- Be in place of Ga at the interface of Au(001) on GaAs(001), 1.56×10¹⁴ per cm²: DFT (r2SCAN) (remark: a nearly equal site gives another shift; an idealized interface; this method failed its lab check on Si and Ge) Schottky barrier height for electrons 0.88 eV, p-type SBH 0.08 eV